1. Hg₂MoS₂Se₆W₃ in P3̄m1, temperature: 600, bands: hse06, doping: 19: Boltzmann transport at a constant relaxation time (r²SCAN's bands fitted to HSE06's, with spin-orbit coupling) thermopower at n = 10¹⁹ cm⁻³ and T = 600 K within the constant scattering time approximation -475 μV/K, m*_cond (10¹⁹ electrons/cm³, 600 K) 0.40 m0, n-type complexity factor Nv*K* at 600 K and n = 10¹⁹ cm⁻³ 11.5, maximum n-type power factor at 600 K (τ = 10 fs) 76.3 μW/(cm K²), n-type PF_max (best axis, 600 K, τ = 10 fs) 104.4 μW/(cm K²), peak σS² along the most favorable axis relative to σS² along the least favorable axis at equal n-type doping (600 K) 5.1
2. Tl2Ga4Te9 in P4/m, temperature: 600, bands: hse06, doping: 19: Boltzmann transport at a constant relaxation time (r²SCAN's bands fitted to HSE06's, with spin-orbit coupling) thermopower at n = 10¹⁹ cm⁻³ and T = 600 K within the constant scattering time approximation -330 μV/K, m*_cond (10¹⁹ electrons/cm³, 600 K) 0.31 m0, n-type complexity factor Nv*K* at 600 K and n = 10¹⁹ cm⁻³ 3.0, maximum n-type power factor at 600 K (τ = 10 fs) 21.5 μW/(cm K²), n-type PF_max (best axis, 600 K, τ = 10 fs) 22.1 μW/(cm K²), peak σS² along the most favorable axis relative to σS² along the least favorable axis at equal n-type doping (600 K) 1.1
3. AuSbTe in C2/c, temperature: 600, bands: hse06, doping: 19: Boltzmann transport at a constant relaxation time (r²SCAN's bands fitted to HSE06's, with spin-orbit coupling) thermopower at n = 10¹⁹ cm⁻³ and T = 600 K within the constant scattering time approximation -346 μV/K, m*_cond (10¹⁹ electrons/cm³, 600 K) 0.29 m0, n-type complexity factor Nv*K* at 600 K and n = 10¹⁹ cm⁻³ 6.1, maximum n-type power factor at 600 K (τ = 10 fs) 42.8 μW/(cm K²), n-type PF_max (best axis, 600 K, τ = 10 fs) 68.4 μW/(cm K²), peak σS² along the most favorable axis relative to σS² along the least favorable axis at equal n-type doping (600 K) 3.1
4. NaCl-type LaN, temperature: 600, bands: hse06, doping: 19: Boltzmann transport at a constant relaxation time (r²SCAN's bands fitted to HSE06's, with spin-orbit coupling) thermopower at n = 10¹⁹ cm⁻³ and T = 600 K within the constant scattering time approximation -344 μV/K, m*_cond (10¹⁹ electrons/cm³, 600 K) 0.29 m0, n-type complexity factor Nv*K* at 600 K and n = 10¹⁹ cm⁻³ 4.0, maximum n-type power factor at 600 K (τ = 10 fs) 25.2 μW/(cm K²), n-type PF_max (best axis, 600 K, τ = 10 fs) 25.2 μW/(cm K²), peak σS² along the most favorable axis relative to σS² along the least favorable axis at equal n-type doping (600 K) 1.0
5. CdSbAs in I212121, temperature: 600, bands: hse06, doping: 19: Boltzmann transport at a constant relaxation time (r²SCAN's bands fitted to HSE06's, with spin-orbit coupling) thermopower at n = 10¹⁹ cm⁻³ and T = 600 K within the constant scattering time approximation -219 μV/K, m*_cond (10¹⁹ electrons/cm³, 600 K) 0.19 m0, n-type complexity factor Nv*K* at 600 K and n = 10¹⁹ cm⁻³ 1.7, maximum n-type power factor at 600 K (τ = 10 fs) 11.6 μW/(cm K²), n-type PF_max (best axis, 600 K, τ = 10 fs) 17.3 μW/(cm K²), peak σS² along the most favorable axis relative to σS² along the least favorable axis at equal n-type doping (600 K) 2.7